DFT results

Compound; Symmetry; experiment; Theory; Formation energy [eV per atom]
triclinic C14H20BClFeOSn; P-1, no. 2; -; r2SCAN+rVV10; -0.16
HfNb3C2As2; P3m1; -; r²SCAN; -0.85
rhombohedral DyS8Sm3Tl4; R-3m, no. 166; -; r2SCAN+rVV10; -1.71
orthorhombic CrIrRhW; Pmmm, no. 47; -; r²SCAN; -0.17
Ni4RhZn5; P4/mmm; -; r²SCAN; -0.29
monoclinic Cl8Co2CsSc; C2/m, no. 12; -; r2SCAN+U+rVV10; -1.68
monoclinic chromium(II) bromide; C2/m, no. 12; formation enthalpy -302.1 kJ/mol (monoclinic, 298 K); r2SCAN+U+rVV10; -0.96
triclinic LiMn2O10P2; P1, no. 1; -; r2SCAN+U; -2.09
CsDyZnTe3; Cmcm; -; r2SCAN+rVV10; -1.31
orthorhombic PtRh5Sc6; Cmmm, no. 65; -; r²SCAN; -1.11
hexagonal AtFr3O; P6_3/mmc, no. 194; -; r2SCAN+rVV10; -1.37
hexagonal IrNi; P-6m2, no. 187; -; r²SCAN; 0.05